As1 Dy2 O8 V1 (I-4m2), superlattice with a 1 + 1 repeat
functional: HSE
largest atomic spin magnetic moment: 4.943 μ_B